formula	space group	method	result
hexagonal InCuMg2	P6_3/mmc	r2SCAN	reflectance (450 nm) 77 %; reflectance (550 nm) 75 %; reflectance (633 nm) 69 %; reflectance (650 nm) 69 %
tetragonal AuPt2Fe	P4/mmm	r2SCAN	shear modulus 52.4 GPa; Young's modulus 145 GPa; Poisson ratio 0.38; density 17.5 g/cm³; hydrostatic bulk modulus 201 GPa; universal anisotropy index 0.56